DFT results

ordered Hf0.25Zr0.75P [P3m1] | AM05 | electronic DOS in a window of about ±0.4 eV centered on the Fermi energy: 0.299 states/eV per atom
RuPtNi2Al2 [P4mm] | r2SCAN | unit-cell parameter a: 2.827 Å | unit-cell edge length c: 9.473 Å
Sc2ZrN2 [R-3m], In_Sc, 1 in every 14 substituted | PBEsol | substitution energy E_sub: 1.84 eV
IrCu3 [P4/nmm] | PBEsol | electronic DOS in a window of about ±0.2 eV centered on the Fermi energy: 0.433 states/eV per atom | Voigt–Reuss–Hill shear modulus: 89.25 GPa | polycrystalline Young's modulus (Hill): 233.2 GPa | C11: 341.9 GPa | C12: 139.4 GPa | C13: 169.1 GPa